First-principles data

At the vdW-DF2 level, monoclinic Cs₂RbTlF₄ (space group P2/m) shows a Debye characteristic temperature from elastic data of 173.1 K.

According to BLYP, hexagonal BaCdCu (space group P6̄m2) has a Debye characteristic temperature from elastic data of 163.9 K.

At the PBEsol level, Sc2RhAu (space group P4/mmm) shows a Debye characteristic temperature from elastic data of 267.3 K.

According to AM05, tetragonal CaZnSiTe₄ (space group I4̄) has a Debye characteristic temperature from elastic data of 148.1 K.

According to PBEsol+D3, rhombohedral Na₂SrPbI₆ (space group R3) has a Debye characteristic temperature from elastic data of 95.56 K.

According to AM05, monoclinic MgAs₂P₂ (space group P2₁/c) has a Debye characteristic temperature from elastic data of 344.1 K.

According to r2SCAN, trigonal YSc₄InN₆ (space group P3̄m1) has a Debye characteristic temperature from elastic data of 726.3 K.

At the LDA level, rhombohedral CdInPSe (space group R3m) shows a Debye characteristic temperature from elastic data of 240.0 K.

At the PET-OMat-S (machine-learned potential) level, Sr4Zn2SbAsBi2 (space group Cm) shows a Debye characteristic temperature from elastic data of 200.2 K.

According to PBEsol, tetragonal NaLi₂VO₄ (space group I4̄2m) has a Debye characteristic temperature from elastic data of 441.1 K.

According to PET-OMat-S (machine-learned potential), monoclinic SrCaSn₂S₄ (space group P2/m) has a Debye characteristic temperature from elastic data of 308.9 K.

According to PBEsol, orthorhombic CoBiSe (space group Pmn2₁) has a Debye characteristic temperature from elastic data of 305.6 K.